{"formula": "triclinic Pt2GeSi2", "sg": "P-1", "xc": "DFT-r2SCAN", "near-Fermi-level density of states (DOS, window half-width ≈ 0.4 eV) [states/eV per atom]": 0.291}
{"formula": "hexagonal titanium gallium nitride (Ti2GaN)", "sg": "P63/mmc", "xc": "DFT (LDA)", "near-Fermi-level density of states (DOS, window half-width ≈ 0.4 eV) [states/eV per atom]": 0.443}
{"formula": "monoclinic vanadium titanium oxide (V2Ti2O7)", "sg": "C2/m", "case": "(010) surface plane, 4.3 Å film", "xc": "DFT-HSE06", "conduction band minimum below the vacuum level [eV]": 3.06}
{"formula": "cubic dinickel silicide", "sg": "Fm-3m", "case": "(111) surface plane, 6.1 Å film", "xc": "DFT-PBEsol", "near-Fermi-level density of states (DOS, window half-width ≈ 0.2 eV) [states/eV per atom]": 0.315}
{"formula": "rhombohedral lithium magnesium hydride (LiMgH3)", "sg": "R-3", "xc": "DFT-PBEsol", "remark": "without LO-TO splitting", "highest-frequency Γ mode without LO–TO splitting [cm-1]": 1252}
{"formula": "trigonal intermetallic Sc3IrGa5", "sg": "P31m", "xc": "TM", "near-Fermi-level density of states (DOS, window half-width ≈ 0.4 eV) [states/eV per atom]": 0.366}
{"formula": "rhombohedral gold bismuth antimonide (AuBi2Sb)", "sg": "R-3m", "case": "(10-10) surface plane, 3.7 Å film", "xc": "HISS", "computed energy gap [eV]": 0.00}
{"formula": "hexagonal Hf4GaGeC2", "sg": "P-6m2", "xc": "HSE03", "near-Fermi-level density of states (DOS, window half-width ≈ 0.4 eV) [states/eV per atom]": 0.280}
{"formula": "orthorhombic molybdenum gallium boride (Mo3GaB3)", "sg": "Imm2", "xc": "DFT-r2SCAN", "near-Fermi-level density of states (DOS, window half-width ≈ 0.4 eV) [states/eV per atom]": 0.356}
{"formula": "orthorhombic B5P2As2Sb", "sg": "Imm2", "case": "C_B defect (next to 2 As and 2 Sb), 1 in 25", "xc": "DFT (LDA)", "remark": "doubtful: it includes the strain energy of another functional's geometry", "substitution energy E_sub [eV]": 2.51}
{"formula": "In3AsSb2", "sg": "Cm", "case": "neutral Sb interstitial, 24-atom cell", "xc": "DFT-HSE06", "near-Fermi-level density of states (DOS, window half-width ≈ 0.4 eV) [states/eV per atom]": 0.317}
{"formula": "Ir2Ni3Cu3Al8", "sg": "P4mm", "case": "Zn substituting for Cu (next to 8 Al, 1 Cu and 5 Ir), 1 in 6", "xc": "DFT-PBEsol", "near-Fermi-level density of states (DOS, window half-width ≈ 0.4 eV) [states/eV per atom]": 0.337}
{"formula": "rhombohedral CuGeAsSe", "sg": "R3m", "case": "Cu_As× defect, 28-atom cell", "xc": "DFT (LDA)", "near-Fermi-level density of states (DOS, window half-width ≈ 0.4 eV) [states/eV per atom]": 0.250}
{"formula": "cubic intermetallic TaTcIrAl", "sg": "F-43m", "xc": "PET-OMat-S (machine-learned potential)", "min. optical phonon freq. at Γ (imag. as negative) [cm-1]": 153.2}
{"formula": "TlHClBr", "sg": "Cm", "case": "(010) surface, 7.5 Å film", "xc": "DFT-r2SCAN", "remark": "doubtful: it includes the strain energy of another functional's geometry", "E_surf [J m⁻²]": 0.08}
{"formula": "orthorhombic intermetallic Ru5AuGa6", "sg": "Immm", "case": "(001) surface plane, 19.1 Å film", "xc": "optB86b-vdW", "workfunction [eV]": 4.96}